First-principles data

According to r2SCAN molecular dynamics, the recoil ejection of O from the surface of initially bare Al(100), then modified (added O: 3.1 per nm²) (kick along the outward normal to the O atom, which has 3 O-Al bonds to the surface and is outermost, 1.27 nm² cell at 0 K, one trajectory after a recoil of 10.07 eV) has a mag. moment on the O (atomic spheres, 57.08 fs) of 1.24 μB, a mag. moment on the O (atomic spheres, 71.85 fs) of 1.28 μB and a mag. moment on the O (atomic spheres, 88.15 fs) of 1.31 μB.